Calculated properties

With r²SCAN+U, scaled to measurement, we obtain for LaMgAlS4 (space group Ama2) (ion: Mn2+) a Mn²⁺ luminescence energy from r2SCAN+U of 1.73 eV.